{"compound": "rutile SnO2", "system": "Mn_Sn, charge +1, spin 2, about C2v symmetry, nucleus: Sn with 6 O at 2.02 to 2.25 Å, 3.94 Å from the atom with the most spin, mean of 2 alike", "method": "hybrid DFT (HSE06)", "remark": "the isotropic part lacks core polarization", "isotropic ¹¹⁹Sn hyperfine coupling constant A_iso [MHz]": 20.7, "¹¹⁹Sn dipolar hyperfine coupling T (A∥ = a_iso + 2T) [MHz]": 0.97}